Formula & Symmetry & Functional & Birefringence & Refractive index & expt. \\
\hline
Nd$_{2}$MnRhO$_{6}$ (neodymium manganese rhodium oxide) & P2$_{1}$/c, #14 & HSE06, on the structure from r²SCAN, of the electrons alone, at long wavelengths & 0.064 & 2.404 & - \\
LuPrO$_{3}$ perovskite & - & r²SCAN, of the electrons alone, at long wavelengths & 0.072 & 2.077 & - \\
LaY$_{3}$Sc$_{4}$O$_{12}$ (lanthanum yttrium scandium oxide) & Pm, #6 & HSE06, of the electrons alone, at long wavelengths & 0.047 & 2.032 & - \\
yttrium orthovanadate & I4$_{1}$/amd, #141 & r²SCAN, of the electrons alone, at long wavelengths & 0.188 & 1.991 & size of the birefringence = 0.2268 (single crystal, at 589 nm, positive uniaxial), refractive index = 2.1 (tetragonal, single crystal, average index) \\